Simulation summary

single Sb atom adsorbed on 4H-SiC(0001) whose top-layer Si atoms each carry one H by HSE06+D3(BJ)//r2SCAN+rVV10 (remark: not checked against measurements; it has partly or wholly broken a bond of the surface) → adsorption energy relative to the free atom (negative = bound) -1.375 eV
Bi_1 on Al(100) by RPBE (remark: the same calculation in r2SCAN+rVV10 missed its lab check on metal adatoms) → adsorption energy relative to the free atom (negative = bound) -2.931 eV
Sn_1 on Cu(100) by PBEsol (remark: the same calculation in r2SCAN+rVV10 missed its lab check on metal adatoms) → adsorption energy relative to the free atom (negative = bound) -4.125 eV
isolated Na_ad on H:Si(100)-(2×1) (one Si–H bond per dimer atom) by r2SCAN+rVV10 (remark: this method missed its lab check on metal adatoms; may depend on the cell and k-mesh) → adsorption energy relative to the free atom (negative = bound) -1.093 eV
isolated Ni adatom on single-layer MoTe2 by rev-vdW-DF2 (remark: the same calculation in r2SCAN+rVV10 missed its lab check on metal adatoms; the adatom is metastable, as it's lower once it enters or rearranges the surface; the program warned about an electronic state) → adsorption energy relative to the free atom (negative = bound) -3.098 eV
In adatom on single-layer 1T-HfS2 by rev-vdW-DF2 (remark: the same calculation in r2SCAN+rVV10 missed its lab check on metal adatoms) → adsorption energy relative to the free atom (negative = bound) -2.336 eV
lone yttrium adatom on otherwise adsorbate-free β-Mo2N(001) by rev-vdW-DF2 (remark: the same calculation in r2SCAN+rVV10 missed its lab check on metal adatoms) → adsorption energy relative to the free atom (negative = bound) -4.664 eV
isolated In atom adsorbed on bare α-SiO2(0001) terminated by Si–O–Si siloxane bridges by rev-vdW-DF2 (remark: the same calculation in r2SCAN+rVV10 missed its lab check on metal adatoms) → adsorption energy relative to the free atom (negative = bound) -0.266 eV
single Bi adatom on bare CoSi2(111), ending in a Si-Co-Si trilayer by RPBE (remark: the same calculation in r2SCAN+rVV10 missed its lab check on metal adatoms) → adsorption energy relative to the free atom (negative = bound) -3.127 eV
a single P adatom on Ir(100) by PBEsol (remark: not checked against measurements) → adsorption energy relative to the free atom (negative = bound) -6.986 eV
Bi_1 on Pd(111) by r2SCAN+rVV10 (remark: this method missed its lab check on metal adatoms; the slab's magnetism may be an artefact) → adsorption energy relative to the free atom (negative = bound) -4.287 eV
Ni adatom on single-layer 1T-HfSe2 by PBEsol (remark: the same calculation in r2SCAN+rVV10 missed its lab check on metal adatoms) → adsorption energy relative to the free atom (negative = bound) -5.008 eV
H adatom on single-layer 1T-PtSe2 by r2SCAN+rVV10 (remark: not checked against measurements) → adsorption energy relative to the free atom (negative = bound) -1.347 eV
individual silver atom adsorbed on the (110) surface of molybdenum under an equibiaxial compressive strain of 3% by r2SCAN+rVV10 (remark: this method missed its lab check on metal adatoms) → adsorption energy relative to the free atom (negative = bound) -3.077 eV
a single Mn adatom on Pt(100) by r2SCAN+rVV10 (remark: this method missed its lab check on metal adatoms) → adsorption energy relative to the free atom (negative = bound) -5.043 eV
isolated Ag atom adsorbed on 1L-WS2 at +3% biaxial strain by HSE06+D3(BJ)//r2SCAN+rVV10 (remark: the same calculation in r2SCAN+rVV10 missed its lab check on metal adatoms) → adsorption energy relative to the free atom (negative = bound) -0.716 eV